Computed values

compound  space group  case  functional  remark  result
amorphous Ga-Zn mixed oxide with a molar Ga-to-Zn ratio of 1:1  -  Ga atom (bonded to 5 O; 2.57 Å from the defect) at interstitial H (charge +1; as a hydroxyl; nearest metals Zn at 2.3 Å, Ga at 2.6 Å, Ga at 2.6 Å, Zn at 2.6 Å and Zn at 2.7 Å)  r²SCAN  not checked against measurements; a learned potential made the glass; without the cell's charged background, about 0.2 eV higher per unit of positive charge; with the core hole its sign may differ  Ga 1s BE shift (initial state only) vs. mean Ga BE of the defect-free film 0.16 eV; ΔE$_{B}$(Ga 1s, initial state) with respect to the same site in the defect-free cell 0.28 eV
Ni2Si  Pnma  Ni migration by the vacancy mechanism, self-diffusion, axes b < a < c, rich limits set by the pure elements or spontaneous vacancies, ignoring other compounds  PBEsol on r²SCAN geometries  the same calculation in r2SCAN missed its lab check; diffusion in real samples may be far faster  activation energy of diffusion with equilibrium vacancies, Ni-rich 2.36 eV; activation energy of diffusion with equilibrium vacancies, Si-rich 1.42 eV
MoP  P-6m2  Ca diffusion via vacancies, on Mo's site, paired with a vacancy of Mo  r²SCAN  not checked against measurements; a structure wasn't relaxed in its final electronic state  E$_{b}$(solute–vacancy), with E$_{b}$ > 0 for attraction 0.29 eV
clean (0001) surface of β-Si$_{3}$N$_{4}$  -  surface Si atom (bonded to 3 N, and to N of the adsorbate; 0.2 Å below the adsorbate-free surface's top heavy atom; one of 2 alike) beside reacted SiMe2(NMe2)2 (split into C6H17N2Si (on N and Si) and H (on N)), coverage 0.67 per nm²  r²SCAN+rVV10  the surface is metastable, as it has a lower form; other products may be lower  Si-N bond length (min) 1.71 angstrom; largest bonded Si–N distance 1.79 angstrom; Si–N(ads) bond length 1.80 angstrom
α-cristobalite SiO2(101) with 4.9 single silanols per nm²  -  band of the O-H stretch of hydrogen-bonded OH bonded to Si (one mode per cell) at the reacting site before the step Zn-O-H* + HfCl4 → Zn-O-HfCl3* + HCl (earlier: ZnMe2 binds at O-H and loses Me as CH4, then H2O replaces the grafted group's Me with OH, releasing CH4), 1.6 nm² cell  rev-vdW-DF2  -  mean bond distance of the stretching bonds 1.013 angstrom
(Li, Zr) co-doped layered hexagonal GaN with 12.5% Li and 25% Zr on the cation sites, layers held flat  -  stress-free, one quasi-random Ga30Zr12Li6N48 cell  HSE06 on r²SCAN+rVV10 geometries  not checked against measurements  energy relative to the wurtzite phase 146.3 meV per formula unit
a-InGaZnO (In:Ga:Zn = 2:3:1)  -  O atom (bonded to 3 In and 1 Ga; 2.98 Å from the defect) at an O vacancy (charge +2; the missing O was bonded to 1 In, 1 Ga and 1 Zn; nearest metals Zn at 2.3 Å, In at 2.4 Å, Ga at 2.6 Å, In at 3.0 Å and In at 3.2 Å)  HSE06 on r²SCAN geometries  such values missed their lab check; a learned potential made the glass; includes a lasting rearrangement of the glass  C_Q(¹⁷O) -1.29 MHz
diamond-cubic Ge  Fd-3m  S on Ge's site next to a vacancy of Ge, net spin 1 μB at charge -1 and 0 μB at charge -2  HISS  this method missed its lab check  ε(−1/−2) − E$_{v}$ 0.66 eV; E$_{c}$ − ε(−1/−2) 0.40 eV
La$_{2}$O$_{3}$(0001) (hexagonal, hydroxylated, 10.0 OH/nm²)  -  band of the O-H stretch of hydrogen-bonded OH bonded to three La (one mode per cell) at the reacting site after the step O-H* + MoO2Cl2 → O-MoO2Cl* + HCl, 1.2 nm² cell  rev-vdW-DF2  one of several forms of this termination; the product may have lower forms  mean bond distance of the stretching bonds 0.976 angstrom
(100)-oriented Si$_{0.5}$Ge$_{0.5}$ in the 2×1 dimer reconstruction with one chemisorbed Cl at every dimer atom  -  Mg atom (in C5H5Mg; bonded to 5 C, and to 2 Cl of the surface) of reacted MgCp2 (turned into C10H10ClMg (with Cl from the slab, on Cl and Si)), coverage 0.82 per nm²  PBEsol ΔSCF on r²SCAN+rVV10 geometries  not checked against measurements; one random arrangement of the alloy; other products may be lower  Mg 2p3/2 BE shift referenced to Mg bonded to 10 C in the free bis(cyclopentadienyl)magnesium molecule -0.50 eV
bare amorphous Al2O3  -  C atom (bonded to O and 2 C) of intact adsorbed acetylacetone (enol), coverage 0.90 per nm²  r²SCAN on r²SCAN+rVV10 geometries  one small patch, and a learned potential made the glass; at best metastable, as a reacted form is lower  ground-state QTAIM charge of C 0.58 e; Bader charge of C with the core hole (hole charge included) -0.52 e; increase in the adsorbate's Bader electron population with the core hole (an overestimate of the charge transfer) 0.13
a-InGaZnO (In:Ga:Zn = 4:1:1)  -  In atom (bonded to 7 O; 2.95 Å from the defect) at interstitial H (charge -1; as H on metal; nearest metals Zn at 1.6 Å, In at 1.9 Å, Ga at 2.8 Å, In at 2.9 Å and Ga at 3.0 Å)  HSE06 on r²SCAN geometries  such values missed their lab check, which had only other elements; a learned potential made the glass; usually not the lowest form at this charge; includes a lasting rearrangement of the glass  C_Q(¹¹⁵In) 249 MHz